Q: What does HSE06 ΔSCF on r²SCAN geometries give for a Ga atom (with a share of the trapped electrons; neighbours O at 1.86, 1.88 and 1.94 Å; nearest metal Zn at 2.53 Å; 1.56 Å from the defect) at an O vacancy (charge 0; the missing O was bonded to 1 Ga and 3 Zn; nearest metals Ga at 1.6 Å, Zn at 1.7 Å, Zn at 1.9 Å, Zn at 2.4 Å and Zn at 3.4 Å) in amorphous In-Ga-Zn oxide (In:Ga:Zn = 2:1:3) (remark: not checked against measurements; a learned potential made the glass)?
A: The Ga 2p core-level binding energy shift relative to the Ga average in the defect-free film is -0.58 eV.

Q: What does LAK on r²SCAN geometries give for anatase TiO2 (I41/amd) with a 1.56% F fraction on the O sublattice (9.1×10²⁰ cm⁻³) (neutral dopants arranged periodically, fixed undoped r2SCAN cell, without spin-orbit interaction) (remark: not checked against measurements)?
A: The Fermi velocity relative to that of the undoped band, corrected for supercell zone folding is 0.98, the spectral weight of the unfolded band at the Fermi surface is 98 %, the F character of the band at the Fermi surface is 0.0 % and the Fermi-surface band character from the original atom on the dopant site, before substitution is 0.0 %.